Calculated properties

1. Pt₂Pd₂Co (1 0 3) (I4/mmm, no. 139), top layer Pd, then Pt: r2SCAN work function 5.05 eV
2. Sn₃PdBa (1 0 1) (I4mm, no. 107), top layer a half-occupied layer of Ba, then Sn and Pd: r2SCAN work function 2.77 eV